Calculated properties

* zincblende Ge$_{0.5}$Si$_{0.5}$ [F$\bar{4}$3m, no. 216], W$_\text{Si}$, ordered structure, neutral charge state, 2 unpaired electrons, defect concentration 1×10²⁰ cm⁻³: r2SCAN + T-matrix and Boltzmann transport (remark: this method missed its lab check; leaves out scattering by the defect's spin or reorientation; the real, disordered material conducts heat much less well) 300 K lattice thermal conductivity with phonon MFPs boundary-limited to 20 nm 7.37 W/m·K, 300 K lattice thermal conductivity with phonon MFPs boundary-limited to 100 nm 13.9 W/m·K, 300 K lattice thermal conductivity with phonon MFPs boundary-limited to 1000 nm 21.7 W/m·K
* adsorbed Mn monomer at a type-B step (triangular microfacet) on Cu(111): RPBE energy at the lower step edge relative to the terrace -0.589 eV
* bare Ge(100), with buckled dimers (p(2×2)), surface Ge atom (bonded to 3 Ge, and to Al of the adsorbate; 0.3 Å below the adsorbate-free surface's top heavy atom) beside reacted AlMe3 (split into C2H6Al (on Ge) and CH3 (on Ge)), coverage 0.78 per nm²: r2SCAN+rVV10 (remark: other products may be lower) smallest bond length d(Ge–Ge) 2.46 Å, maximum Ge–Ge bond length 2.53 Å, Ge–Al bond length to the adsorbate 2.44 Å
* gaseous NbCl4(NHMe), name: tetrachloro(methylamido)niobium: PBE0-D3(BJ)//ωB97X-D3(BJ) (remark: not checked against measurements; the ion is at best metastable) adiabatic ionisation potential (AIP) 8.67 eV